An As-on-Sb substitution (As_Sb) in Sc4SbTe3 in Cmmm, no. 65 (1 out of 4) was studied in GGA-PBEsol, where its near-Fermi-level density of states (DOS, window half-width ≈ 0.4 eV) equals 0.618 states/eV per atom.
Ir3Ni3GeSi5 in Pmm2, no. 25 was studied in MACE-MPA-0 (machine-learned potential), where its bulk elastic modulus equals 172 GPa.
Within AM05, a Mg-on-Sr substitution (Mg_Sr) in BaSrPtZn in R3m, no. 160 (1 out of 7) (remark: doubtful: it includes the strain energy of another functional's geometry) is found to have a ΔE_sub of 0.7 eV.
A Cr-on-Li substitution (Cr_Li) (site 1 of 2) in hexagonal LiO (1 out of 36) was studied in WC (remark: doubtful: it includes the strain energy of another functional's geometry), where its ΔE_sub equals 0.9 eV.